Calculated properties

SeSn (P2_1/m) (-1% uniaxial strain along [100]) was studied in r2SCAN+rVV10, where its reciprocal of the direction-averaged inverse hole effective mass equals 0.124 m₀, its energy relative to the unstrained structure equals 0.127 meV/atom and its uniaxial stress σ (positive in tension) equals -0.148 GPa. When unstrained SeSn (orthorhombic, distorted NaCl, Pnma) is measured, the hole mass is 0.15 m_e.
Within BLYP, Mg6GeO8 (Fm-3m) (remark: doubtful) is found to have a reciprocal of the direction-averaged inverse hole effective mass of 1.238 m₀.
Within mTASK, anorpiment (As2S3) is found to have a reciprocal of the direction-averaged inverse hole effective mass of 1.292 m₀ and a 50th-percentile optical transition energy of 6.672 eV.
Within GGA-PBEsol, Cs2IN3 (P4/mbm) (on the lattice of Cs2N3Br) is found to have a reciprocal of the direction-averaged inverse hole effective mass of 1.081 m₀, a polycrystalline shear modulus in the Voigt-Reuss-Hill approximation of 10.96 GPa, a Young's modulus E in the Hill approximation of 28.46 GPa, a C11 of 39.61 GPa and a C12 of 15.55 GPa.
Bi2CuNaO2Se2 (P-4m2) was studied in HSE (remark: doubtful), where its reciprocal of the direction-averaged inverse hole effective mass equals 0.675 m₀.
Within r2SCAN+D3(BJ), SrPbBi4O8 (Cm) (on the lattice of BaSrBi4O8) is found to have a reciprocal of the direction-averaged inverse hole effective mass of 3.118 m₀.
Ag2BeF4 (I-42m) was studied in r²SCAN (remark: doubtful), where its reciprocal of the direction-averaged inverse hole effective mass equals 2.230 m₀.
Within GGA-PBEsol, Mg3Pb5S8 (R3m) (on the lattice of Mg3Cd5S8) is found to have a reciprocal of the direction-averaged inverse hole effective mass of 0.625 m₀.
O4Rb2U (I4/mmm) was studied in GGA-PBEsol, where its reciprocal of the direction-averaged inverse hole effective mass equals 2.656 m₀.
Within GGA-PBEsol, Ca2S6SnZr (P2_1/c) is found to have a reciprocal of the direction-averaged inverse hole effective mass of 0.556 m₀.
Within GGA-PBEsol, Lu3YO6 (R-3) is found to have a reciprocal of the direction-averaged inverse hole effective mass of 1.583 m₀.
reidite (O4SiZr) (I4_1/a) (+1.5% biaxial strain in the (110) plane) was studied in r²SCAN, where its reciprocal of the direction-averaged inverse hole effective mass equals 1.624 m₀, its energy relative to the unstrained structure equals 5.549 meV/atom and its average in-plane normal stress (+ tensile, − compressive) equals 6.271 GPa.